First-principles data

formula & system & method & work function [eV] \\
\hline
GaMg$_{4}$Ba$_{5}$ & (110) thin film, about 9 Å thick ({110} on the underlying cubic axes) & PBEsol & 2.62 \\